Within DFT-r2SCAN, As substituting for Si (site 1 of 5) in Co2Ni2Si7Ge (Fmm2) (1 in 14) is found to have a substitution energy of 0.98 eV.